Simulation summary

Q: What does HSE12s+SOC give for B2 LiPd?
A: The calculated bandgap energy is 0.00 eV.

Task: estimate the MS2 result for Cd4S3Se (I4/mmm) (-1% uniaxial strain along [100]).
Answer: calculated bandgap energy 0.26 eV

Task: estimate the SevenNet-0 (machine-learned potential) result for the copper gold tin antimonide Cu3AuSn4Sb4 (P-43m, No. 215).
Answer: ω_max(Γ) of the simulation cell 108.0 cm-1 and AuSnSb–CuSnSb mixing energy (F-43m endmembers as reference) 0.314 meV/atom

Q: What does BEEF-vdW give for CaLa2Hg3 (P4/mmm)?
A: The cell volume per atom is 30.2 Å^3/atom.